First-principles data

Calculations on an O atom (bonded to 3 In and 1 Zn; 2.78 Å from the defect) at an O vacancy holding two H (charge 0; as two H on metals; the missing O was bonded to 1 In, 1 Ga and 1 Zn; nearest metals Zn at 2.1 Å, In at 2.1 Å, Zn at 2.7 Å, Ga at 3.0 Å and Ga at 3.1 Å) in amorphous InGaZnO4 (cooled at 3 K/ps) with HSE06 on r²SCAN geometries (remark: such values missed their lab check; a learned potential made the glass) yield an oxygen-17 quadrupolar coupling C_Q of -2.09 MHz.